When TaNbVN<sub>3</sub> (P3) is calculated with SCAN+rVV10 (remark: doubtful: it includes the strain energy of another functional's geometry), the formation energy is -1.29 eV atom⁻¹. When PtNi<sub>2</sub>Al (I-4m2) is calculated with MACE-MPA-0 (machine-learned potential), the formation energy is -0.55 eV atom⁻¹. We ran PBEsol on TiNbCu (P4/nmm) and found that its resistivity ρ at 300 K is 23.9 micro-ohm cm. We ran LC-ωPBE on GaAlBAs<sub>3</sub> (P3m1) (-1.5% biaxial strain in the (0001) plane) and found that its calculated band gap is 5.74 eV. We ran r²SCAN+SOC on half-Heusler MgPdSb (F-43m) and found that its density of states within about 0.2 eV of the Fermi energy is 0.391 states/eV per atom and its mean carrier speed at the Fermi energy is 8.305 10⁵ m/s. When V<sub>2</sub>W<sub>3</sub> (R-3m) is calculated with MACE-MPA-0 (machine-learned potential), the lowest zone-center optical phonon frequency (negative if imaginary) is 155.2 cm⁻¹. We ran SCAN+rVV10 on AuPbBi (F-43m) and found that its volume is 27.7 A^3/atom. When Au<sub>7</sub>Sn (Fm-3m) is calculated with HSE12s, the volume is 18.2 A^3/atom. When NiCu<sub>2</sub>Sn<sub>4</sub> (C2/m) (+2% uniaxial strain along [001]) is calculated with r2SCAN, the maximum first-shell Ni–neighbour separation r<sub>max</sub> is 2.816 Å and the mean transverse strain ε<sub>trans</sub> is -0.675 %. When BaAlGaSe<sub>4</sub> (Ama2) (-1.5% uniaxial strain along [001]) is calculated with r2SCAN, the total energy per atom referenced to zero strain is 1.523 meV/atom and the uniaxial stress (tension positive) is -1.101 GPa. We ran BEEF-vdW on PbB2SO2F2 (Cm) and found that its calculated band gap is 3.35 eV. We ran optB88-vdW on PbZn3Te4 (P-43m) (remark: doubtful: the pseudopotential, basis or grid may have caused an error) and found that its lowest zone-center optical phonon frequency (negative if imaginary) is -63.47 cm⁻¹. When InGaSSe (P6<sub>3</sub>mc) is calculated with MACE-MPA-0+D3(BJ) (machine-learned potential), the C44 is 10.39 GPa and the ν (Hill average) is 0.259. We ran r2SCAN on CaFe<sub>2</sub>Si<sub>2</sub> (I4/mmm) (+1% uniaxial strain along [100]) (remark: without LO-TO splitting) and found that its highest optical phonon frequency at Γ is 367 cm⁻¹. We ran HSE06 on CoCuTi2 (Imm2) (remark: without LO-TO splitting) and found that its highest optical phonon frequency at Γ is 288 cm⁻¹. We ran Stillinger-Weber (force field) on Cd4HgS4Se (R3m) (remark: without LO-TO splitting) and found that its highest optical phonon frequency at Γ is 377 cm⁻¹. We ran rVV10 on Ge<sub>2</sub>STe<sub>2</sub>Se (Cm) and found that its formation energy is -0.08 eV atom⁻¹. We ran HSE06 on Ta3PtN (Pm-3m) (remark: without LO-TO splitting) and found that its highest optical phonon frequency at Γ is 670 cm⁻¹. When HgZn<sub>2</sub>CdTe<sub>4</sub> (Pm) is calculated with r2SCAN, the formation energy is -0.46 eV atom⁻¹. We ran PBEsol on InAl3B2As6 (P3m1) and found that its K<sub>0</sub> is 77 GPa. We ran r2SCAN on RuAl (P213) (on the lattice of PtAl) and found that its density of states within about 0.2 eV of the Fermi energy is 0.775 states/eV per atom. When Cu2TeI3Br3 (P1) is calculated with r²SCAN+D3(BJ), the formation energy is -0.45 eV atom⁻¹. We ran rigid-ion Morse (force field) on Mg<sub>3</sub>NiO<sub>4</sub> (Pm-3m) and found that its volume is 9.4 A^3/atom. When La4Cr4SeS (C2/m) is calculated with HISS+SOC (remark: not the ground state; doubtful), the calculated band gap is 0.00 eV. When GaInS<sub>2</sub> (R3m) (on the lattice of ScInS2) is calculated with PBEsol (remark: doubtful: the gap is so narrow that the bands may be crossed or inverted), the calculated band gap is 0.02 eV. When Ni<sub>2</sub>AuZn<sub>3</sub> (P4/mmm) is calculated with rSCAN, the density of states within about 0.2 eV of the Fermi energy is 0.380 states/eV per atom. When Cs<sub>2</sub>SrF<sub>4</sub> (I4/mmm) is calculated with PBEsol+D3(BJ), the lowest zone-center optical phonon frequency (negative if imaginary) is -43.63 cm⁻¹. When MgAl<sub>2</sub>B<sub>2</sub>O<sub>7</sub> (R32) is calculated with PET-MAD-S 1.6 (machine-learned potential), the C44 is 14.84 GPa and the ν (Hill average) is 0.328. We ran r²SCAN+D3(BJ)-ATM on In3GaSe4 (R3m) (-1.5% biaxial strain in the (0001) plane) and found that its total energy per atom referenced to zero strain is 3.781 meV/atom and its mean biaxial stress (tension positive) is -1.454 GPa. When Ba<sub>3</sub>TiZr<sub>2</sub>O<sub>9</sub> (P-3m1) is calculated with r2SCAN (remark: doubtful), the m<sub>h</sub>* (harmonic average over directions) is 1.261 m0. When AuIrS2 (R-3m) (-1% uniaxial strain along [0001]) is calculated with r2SCAN, the calculated minimum direct energy gap is 1.702 eV. When Al<sub>6</sub>AsSb<sub>5</sub> (P3m1) (on the lattice of Ga6AsSb5) is calculated with HISS, the calculated band gap is 1.45 eV.